Simulation summary

Calculations on Cu2Al [#164] with r2SCAN+D3(BJ)-ATM yield a near-Fermi-level density of states (DOS, window half-width ≈ 0.2 eV) of 0.213 states/eV per atom. Calculations on a neutral Mn vacancy in Hf3MnN [Cmcm] (30-atom cell, from the pure elements) with DFT (PBEsol) yield a defect formation enthalpy ΔHf of 1.2 eV.